According to HSE06 ΔSCF on r2SCAN+rVV10 geometries, a surface Zr atom (bonded to 6 O, and to F of the adsorbate; 1.3 Å below the adsorbate-free surface's top heavy atom) beside reacted SiMe3F (split into C3H9Si (on O) and F (on Zr)) on clean (1̄11)-oriented monoclinic ZrO₂ surface (at a coverage of 0.75/nm²) (remark: its lab check passed, but had no case like this; its calibration, in a metal, may not carry over; other products may be lower; less sure for a transition metal in a compound) has a BE(Zr 3d5/2) relative to E_vac of the surface prior to adsorption (single-line experimental calibration) of 186.89 eV.

At the PBEsol ΔSCF on r2SCAN+rVV10 geometries level, a Zr atom (bonded to 3 N and 5 C) of intact adsorbed ZrCp(NMe2)3 on bare Ge(100) in the p(2×2) buckled-dimer reconstruction (at a coverage of 0.78/nm²) (remark: its lab check passed, but had no case like this; its calibration, in a metal, may not carry over; less sure, as electrons probably drifted into a level that the hole pulls down; less sure for a transition metal in a compound) shows a BE(Zr 3d5/2) relative to E_vac of the surface prior to adsorption (single-line experimental calibration) of 186.35 eV.

At the PBEsol ΔSCF on r2SCAN+rVV10 geometries level, a Zr atom (in C12H33N4Zr; bonded to 4 N, and to O of the surface) of reacted Zr(NEtMe)4 (turned into C12H33N4Zr (with H from the slab, on O)) on (0001)-oriented β-Si₃N₄ with surface concentrations of 6.0 × 10¹⁴ OH/cm² and 6.0 × 10¹⁴ NH/cm² (at a coverage of 0.67/nm²) (remark: its lab check passed, but had no case like this; the surface is metastable, as it has a lower form; its calibration, in a metal, may not carry over; other products may be lower; less sure for a transition metal in a compound) shows a BE(Zr 3d5/2) relative to E_vac of the surface prior to adsorption (single-line experimental calibration) of 185.36 eV.

At the PBEsol ΔSCF on r2SCAN+rVV10 geometries level, a Zr atom (bonded to 4 Cl, and to 3 O of the surface) of intact adsorbed ZrCl4 on hydroxylated anatase TiO₂(001) at a terminal OH coverage of 4.7 nm⁻² (at a coverage of 0.78/nm²) (remark: its lab check passed, but had no case like this; the real surface's full reconstruction is left out; its calibration, in a metal, may not carry over; less sure for a transition metal in a compound) shows a BE(Zr 3d5/2) relative to E_vac of the surface prior to adsorption (single-line experimental calibration) of 187.38 eV.